DFT results

Compound  Case  Method  Remark  Result
N on O's site with added H near the interface of amorphous SiO2 on β-Ga2O3(-201)  distance into β-Ga2O3 from interface 1: 3.1 Å  TASK  one site in one model; the passivant doesn't stay bonded at the defect; the same calculation in HSE06 missed its lab check  (+2/0) CTL referenced to the VBM of β-Ga2O3 0.14 eV
C on O's site with added H near the interface of amorphous Al2O3 on β-Ga2O3(-201)  0.8 Å into the β-Ga2O3 from interface 1  r²SCAN  one site in one model; a metastable level in HSE06; the passivant doesn't stay bonded at the defect; includes a wider rearrangement of the stack; the same calculation in HSE06 missed its lab check  (+4/+3) CTL referenced to the VBM of β-Ga2O3 1.25 eV; (+3/+2) CTL referenced to the VBM of β-Ga2O3 2.77 eV